First-principles data

According to PBE0-D3(BJ), the gas-phase reaction SiBr → Si + Br has a length of the Si-Br bond to the dissociating ligand before dissociation of 2.229 Å, a summed Wiberg-Mayer bond order to the departing ligand of 1.27, a compliance-based force constant of the bond that breaks of 215 N/m, a Bader fragment charge of the leaving ligand before dissociation of -0.69 e and a D$_{e}$ (frozen fragment geometries) of 380 kJ mol⁻¹.